Calculated properties

L10 MnGa was studied in DFT-LDA, where its energy of formation equals -0.07 eV/atom.